Simulation summary

We ran ωB97X-D3(BJ) on the gas-phase oxidative addition IrCp(CO) + NH3 → IrH(NH2)Cp(CO) and found that its N···H distance for the cleaved bond in the product is 2.43 Å, its residual N···H Mayer bond order in the product after cleavage of that bond is 0.02, its interatomic distance R(Ir-N) of the newly created bond in the product is 2.05 Å, its Mayer bond order (MBO) of the newly formed Ir–N bond in the product is 0.83, its interatomic distance R(Ir-H) of the newly created bond in the product is 1.58 Å and its Mayer bond order (MBO) of the newly formed Ir–H bond in the product is 0.87.

When the gas-phase oxidative addition Ru(tmm)(CO)2 + NH3 → RuH(NH2)(tmm)(CO)2 (tmm: trimethylenemethane) is calculated with ωB97X-D3(BJ) (remark: a species has a lower, rearranged form), the N···H distance for the cleaved bond in the product is 2.27 Å, the residual N···H Mayer bond order in the product after cleavage of that bond is 0.08, the interatomic distance R(Ru-N) of the newly created bond in the product is 2.11 Å, the Mayer bond order (MBO) of the newly formed Ru–N bond in the product is 0.82, the interatomic distance R(Ru-H) of the newly created bond in the product is 1.61 Å and the Mayer bond order (MBO) of the newly formed Ru–H bond in the product is 0.67.

When the gas-phase oxidative addition Ru(CO)4 + NH3 → RuH(NH2)(CO)4 is calculated with ωB97X-D3(BJ), the N···H distance for the cleaved bond in the product is 2.58 Å, the residual N···H Mayer bond order in the product after cleavage of that bond is 0.00, the interatomic distance R(Ru-N) of the newly created bond in the product is 2.11 Å, the Mayer bond order (MBO) of the newly formed Ru–N bond in the product is 0.81, the interatomic distance R(Ru-H) of the newly created bond in the product is 1.62 Å and the Mayer bond order (MBO) of the newly formed Ru–H bond in the product is 0.83.

When the transition state of the gas-phase oxidative addition Ru(cymene) + NH3 → RuH(cymene)(NH2) (triplet path; cymene: p-cymene) is calculated with ωB97X-D3(BJ), the breaking nitrogen–hydrogen bond distance is 1.48 Å, the MBO(N–H) for the breaking bond is 0.42, the r_Ru–N (forming bond) is 2.04 Å, the MBO of the forming Ru–N bond is 0.59, the r_Ru–H (forming bond) is 1.67 Å and the MBO of the forming Ru–H bond is 0.56.

We ran ωB97X-D3(BJ) on the reactant complex of the gas-phase oxidative addition Rh(acac)(CO) + NH3 → RhH(acac)(NH2)(CO) (singlet; acac: acetylacetonate) and found that its N–H distance (bond broken in the reaction) is 1.02 Å, its Mayer bond order for the nitrogen–hydrogen bond that undergoes cleavage in the reaction is 0.96, its Rh–N distance (bond formed in the reaction) is 2.09 Å, its Mayer bond order (MBO) of the Rh–N bond created during the reaction is 0.54, its Rh–H distance (bond formed in the reaction) is 2.53 Å and its Mayer bond order (MBO) of the Rh–H bond created during the reaction is 0.00.

When the reactant complex of the gas-phase oxidative addition Ru(CO)4 + NH3 → RuH(NH2)(CO)4 (singlet) is calculated with ωB97X-D3(BJ), the N–H distance (bond broken in the reaction) is 1.01 Å, the Mayer bond order for the nitrogen–hydrogen bond that undergoes cleavage in the reaction is 0.97, the Ru–N distance (bond formed in the reaction) is 2.21 Å, the Mayer bond order (MBO) of the Ru–N bond created during the reaction is 0.37, the Ru–H distance (bond formed in the reaction) is 2.75 Å and the Mayer bond order (MBO) of the Ru–H bond created during the reaction is 0.00.

We ran ωB97X-D3(BJ) on the transition state of the gas-phase oxidative addition Ir(EtCp) + NH3 → IrH(EtCp)(NH2) (triplet pathway) and found that its breaking nitrogen–hydrogen bond distance is 1.40 Å, its MBO(N–H) for the breaking bond is 0.40, its r_Ir–N (forming bond) is 2.02 Å, its MBO of the forming Ir–N bond is 0.72, its r_Ir–H (forming bond) is 1.69 Å and its MBO of the forming Ir–H bond is 0.59.